crystal & system & method & remark & ΔM_spin of the FM slab upon adsorption [μB per molecule] \\
\hline
bare Co(0001) surface & ordered monolayer of the thiol C11H24OS (R-SH → RS* + ½ H2, R = 11-hydroxyundecyl), 4.76 molecules/nm², 1 per cell & BEEF-vdW on rev-vdW-DF2 geometries & not checked against measurements; uncertain by about 0.2 μB & -0.5 \\